Computed values

With r2SCAN+rVV10, we obtain for the reaction Ru(EtCp)2 → C14H17Ru* + H* (by C-H scission, on the surface's metal atoms; Ru(EtCp)2 = bis(ethylcyclopentadienyl)ruthenium) at a full inhibitor layer of aniline (bound by aniline → C6H6N* + ½ H2; 4.0 per nm²), less one molecule per cell, on (0001) face of ruthenium with atomic oxygen adsorbed in one of every four hcp hollows (2×2 periodicity) (lateral cell area: 1.76 nm²) a reacting C-H distance at the transition state of 1.63 Å, a reacting H-Ru distance at the transition state of 1.71 Å and a reacting C-Ru distance at the transition state of 2.19 Å.